Calculated properties

gaseous ScCl2(NEt2), name: dichloro(diethylamido)scandium / G0W0@ωB97X-D3(BJ)//ωB97X-D3(BJ) (remark: not checked against measurements) / ionization energy of occupied level 1, counted from the highest, degenerate levels grouped 8.7 eV / ionization energy of occupied level 2, counted from the highest, degenerate levels grouped 11.1 eV / ionization energy of occupied level 3, counted from the highest, degenerate levels grouped 11.2 eV / ionization energy of occupied level 4, counted from the highest, degenerate levels grouped 11.4 eV / ionization energy of occupied level 5, counted from the highest, degenerate levels grouped 11.8 eV / ionization energy of occupied level 6, counted from the highest, degenerate levels grouped 12.3 eV
HfZrO4 in Pc, F on O's site next to N on O's site, polar orthorhombic phase, Hf and Zr in alternate (001) planes, charge +1, spin 1/2, on the O site with 1 Hf and 2 Zr at a mean 2.11 Å and the O site with 2 Hf and 1 Zr at a mean 2.11 Å, about C1 symmetry, nucleus: Hf with 1 N at 2.11 Å and 6 O at 2.12 to 2.23 Å, 2.11 Å from the atom with the most spin / PBEsol on HSE06 geometries (remark: this charge is never the stable one; the isotropic part lacks core polarization) / isotropic hyperfine coupling constant of ¹⁷⁷Hf -20.8 MHz / ¹⁷⁷Hf anisotropic hyperfine parameter b (A∥ = a + 2b) 0.48 MHz
amorphous 2:3:1 indium-gallium-zinc oxide, 102 O atoms, sample 5, generated by quenching, no defect introduced / r2SCAN (remark: not checked against measurements; a learned potential made the glass) / initial-state ΔBE(O 1s), avg. of the 6 atoms bonded to 3 In + 1 Ga vs. avg. of all O 0.06 eV / initial-state ΔBE(O 1s), avg. of the 3 atoms bonded to 3 In + 1 Zn vs. avg. of all O -0.14 eV / initial-state O 1s core-electron binding energy (CEBE) relative to the mean of all O atoms, averaged across the 3 with bonds to 4 In 0.06 eV / initial-state ΔBE(O 1s), avg. of the 19 atoms bonded to 1 In + 2 Ga vs. avg. of all O -0.05 eV / average initial-state O 1s binding energy shift of the 8 atoms coordinated by 1 In, 2 Ga and 1 Zn relative to the overall O average 0.11 eV / average initial-state O 1s binding energy shift of the 7 atoms coordinated by 1 In, 1 Ga and 1 Zn relative to the overall O average -0.45 eV
a free-standing (001) film of 6 cation layers cut from antipolar orthorhombic (Pbca) HfO2, indexed on a 10.0 × 5.2 × 5.0 Å cell, bare, doped with 1 La for Hf and 1 interstitial H per 52 Å² cell, dopants in the outermost cation layer / PBEsol on r2SCAN+rVV10 geometries (remark: not checked against measurements) / solution energy E_sol referenced to h-La2O3, H2O and m-HfO2 -2.117 eV per La / doping-induced change in the vacuum level difference (dopant-side surface minus opposite surface) -1.31 eV
beta-Ga2O3 in C2/m, Mn on Ga's site, octahedral Ga site, charge +1, 3 unpaired electrons, no free-carrier scattering, 1e20 defects/cm³, averaged over directions / PBEsol (partly with r2SCAN force constants) + T-matrix and Boltzmann transport (remark: the same calculation in r2SCAN missed its lab check on dopants that give free carriers; the defect's scattering is probably a little low; leaves out scattering by the defect's spin or reorientation) / lattice thermal conductivity κL at 300 K including only the force-constant perturbation of the defect 16.2 W/(m·K)
excess nitrogen atom in a-TiN, one amorphous cell, energetically most favourable site, Ti 1.97 Å, Ti 2.01 Å, Ti 2.06 Å, Ti 2.18 Å, Ti 2.37 Å nearby, zero-point energy excluded / PBEsol on rescaled r2SCAN geometries (remark: not checked against measurements; a most stable site has a host atom moved to another place, and a lower one may have been missed; a learned potential made the glass) / energy of solution per solute atom at the most favorable site with respect to gas-phase N2 -2.35 eV
amorphous 2:1:3 indium-gallium-zinc oxide, O atom (neighbours Zn at 1.94 Å (which has 4 O), In at 2.04 Å (5 O), In at 2.05 Å (5 O); 3.08 Å from the defect) at an O vacancy (charge 0; the missing O was bonded to 2 In and 1 Zn; nearest metals Zn at 1.7 Å, In at 1.9 Å, In at 2.1 Å, In at 3.3 Å and Zn at 3.5 Å), broadening width 1 eV, energies corrected to reproduce the experimental peak in ZnO / r2SCAN with a full core hole (remark: such values missed their lab check; a learned potential made the glass; it may ionize in a larger cell) / X-ray absorption onset E_onset at the O K edge (0.25 Mb criterion) 531.13 eV / center of mass of the O K-edge XAS spectrum between 528 and 548 eV 538.55 eV / O K-edge XANES peak energy (peak 1 of 2) 533.0 eV / O K-edge absorption peak energy (2nd of 2 peaks) 538.9 eV
ordered ZnSe0.25S0.75 in P-43m, #215, Bi incorporated on the Zn sublattice, alloy with ordered site occupancies / HSE06 / zero-phonon line (ZPL) for hole capture at q = 0 2.24 eV / structural relaxation energy after a defect of charge 0 captures a hole 0.61 eV / average phonon energy ⟨ħω⟩ for hole trapping at a defect of charge 0 19 meV / HR factor S, lower limit (h⁺ capture, charge state 0) 31.8 / classical barrier height Eb for nonradiative h⁺ capture at q = 0 1.09 eV / PL band maximum ħω_max for radiative capture of a VBM hole in charge state 0 1.63 eV